DFT results

Tl3TaS4 (I-43m) was studied in DFT (r2SCAN), where its density ρ equals 6.59 g/cm3, its signed distance to the hull of all other phases (positive above) equals -56 meV per atom and its cohesive energy equals 4.05 eV atom⁻¹.
Within DFT (r2SCAN), the (010) surface of Lu7HfW11SbO48 (P1) is found to have an E_surf of 0.51 J m⁻².
A neutral N vacancy in In4AlN5 (Cm) (N-rich) was studied in DFT (r2SCAN), where its formation enthalpy equals 0.47 eV.
Within r²SCAN+rVV10, rhombohedral Cs4NbSbS3 (R3m) is found to have a magnetization M of 0.00 μB per atom.